Simulation summary

When hexagonal CSbV2 (P6_3/mmc, hexagonal) is calculated with DFT-r2SCAN, the n(V 3d) per atom summed over filled states is 3.9, the occupied V 3d band centre relative to EF is -2.57 eV, the n(C 2p) per atom summed over filled states is 3.4, the occupied C 2p band centre relative to EF is -4.40 eV, the n(Sb 5s) per atom summed over filled states is 1.6 and the occupied Sb 5s band centre relative to EF is -10.19 eV. When Y3CuGa3Si2 (P-62m) is calculated with DFT-r2SCAN, the n(Y 4d) per atom summed over filled states is 2.2, the occupied Y 4d band centre relative to EF is -2.70 eV, the n(Cu 3d) per atom summed over filled states is 9.7, the occupied Cu 3d band centre relative to EF is -3.71 eV, the n(Ga 4s) per atom summed over filled states is 1.1 and the occupied Ga 4s band centre relative to EF is -6.72 eV. We ran DFT-r2SCAN on Au4In2SnBi (Fmmm) and found that its n(Au 5d) per atom summed over filled states is 9.6, its occupied Au 5d band centre relative to EF is -4.71 eV, its n(In 5s) per atom summed over filled states is 1.5, its occupied In 5s band centre relative to EF is -4.98 eV, its n(In 5p) per atom summed over filled states is 1.8 and its occupied In 5p band centre relative to EF is -3.62 eV. When tetragonal H4K2O6Os (I4/mmm, tetragonal) is calculated with DFT-r2SCAN, the n(H 1s) per atom summed over filled states is 0.3 and the centre of gravity of the occupied H 1s states with respect to the top of the valence band is -8.57 eV. We ran DFT-r2SCAN on tetragonal Ag3Al4Ba2In (P-4m2, tetragonal) and found that its n(In 5p) per atom summed over filled states is 2.5, its occupied In 5p band centre relative to EF is -2.83 eV, its n(Al 3p) per atom summed over filled states is 2.5 and its occupied Al 3p band centre relative to EF is -2.23 eV. When monoclinic AuF6H (C2, monoclinic) is calculated with r²SCAN+rVV10, the n(Au 5d) per atom summed over filled states is 7.9, the centre of gravity of the occupied Au 5d states with respect to the top of the valence band is -5.28 eV, the n(H 1s) per atom summed over filled states is 0.3, the centre of gravity of the occupied H 1s states with respect to the top of the valence band is -7.48 eV, the n(F 2p) per atom summed over filled states is 5.5 and the centre of gravity of the occupied F 2p states with respect to the top of the valence band is -2.61 eV. When hexagonal Bi3In3Y10 (P-62m, hexagonal) is calculated with DFT-r2SCAN, the n(Y 4d) per atom summed over filled states is 2.0, the occupied Y 4d band centre relative to EF is -1.58 eV, the n(In 5s) per atom summed over filled states is 1.2, the occupied In 5s band centre relative to EF is -5.57 eV, the n(In 5p) per atom summed over filled states is 2.7 and the occupied In 5p band centre relative to EF is -1.43 eV. When Y4NS2 (R-3m) is calculated with DFT-r2SCAN, the n(Y 4d) per atom summed over filled states is 1.8, the occupied Y 4d band centre relative to EF is -2.73 eV, the n(N 2p) per atom summed over filled states is 4.2, the occupied N 2p band centre relative to EF is -3.76 eV, the n(S 3p) per atom summed over filled states is 4.7 and the occupied S 3p band centre relative to EF is -5.11 eV. When monoclinic Cs2I6K3Rb (C2/m, monoclinic) is calculated with r²SCAN+rVV10, the n(Cs 5p) per atom summed over filled states is 6.0, the centre of gravity of the occupied Cs 5p states with respect to the top of the valence band is -6.90 eV, the n(Rb 4p) per atom summed over filled states is 6.0, the centre of gravity of the occupied Rb 4p states with respect to the top of the valence band is -9.51 eV, the n(K 3p) per atom summed over filled states is 6.0 and the centre of gravity of the occupied K 3p states with respect to the top of the valence band is -12.24 eV. When tetragonal Ga2IrLi2RhTi2 (P-4m2, tetragonal) is calculated with DFT-r2SCAN, the n(Ti 3d) per atom summed over filled states is 2.8, the occupied Ti 3d band centre relative to EF is -1.67 eV, the n(Rh 4d) per atom summed over filled states is 8.4, the occupied Rh 4d band centre relative to EF is -2.76 eV, the n(Ir 5d) per atom summed over filled states is 8.0 and the occupied Ir 5d band centre relative to EF is -2.99 eV. We ran DFT-r2SCAN on monoclinic BaP2Pd3 (C2/m, monoclinic) and found that its n(Ba 5p) per atom summed over filled states is 6.0, its occupied Ba 5p band centre relative to EF is -13.47 eV, its n(Pd 4d) per atom summed over filled states is 9.3, its occupied Pd 4d band centre relative to EF is -3.38 eV, its n(P 3p) per atom summed over filled states is 3.8 and its occupied P 3p band centre relative to EF is -4.12 eV. We ran DFT-r2SCAN on Ti6BAs2 (P-62m) and found that its n(Ti 3d) per atom summed over filled states is 3.0, its occupied Ti 3d band centre relative to EF is -1.67 eV, its n(B 2p) per atom summed over filled states is 2.8, its occupied B 2p band centre relative to EF is -2.56 eV, its n(As 4s) per atom summed over filled states is 1.5 and its occupied As 4s band centre relative to EF is -12.09 eV.